Simulation summary

HSE06+D3(BJ) run on Sr4SeSI4 (#12) (remark: doubtful: it includes the strain energy of another functional's geometry) finished: energy of mixing from Sr2SI2 and Sr2SeI2 in the P-3m1 structure = 2.148 meV/atom